r2SCAN meta-GGA predicts that Ir2PdGa3 in #123 (+4.5% [100]/[001] shear strain) (remark: without LO-TO splitting) has a top optical phonon of 250 cm-1. DFT (PBEsol) predicts that Nb2AlC in R-3m (+3% biaxial strain in the (0001) plane, other dimensions held) (remark: without LO-TO splitting) has a top optical phonon of 624 cm-1. DFT (PBEsol) gives CuMnAs in P4/nmm (remark: not the ground state; without LO-TO splitting) a top optical phonon of 254 cm-1. DFT (PBEsol) gives BaHfAs2O8 in #12 (remark: without LO-TO splitting) a top optical phonon of 931 cm-1.